Computed values

We ran PBEsol on rhombohedral NaFeSe3 (R-3, No. 148) (remark: without LO-TO splitting) and found that its top optical phonon is 251 cm⁻¹.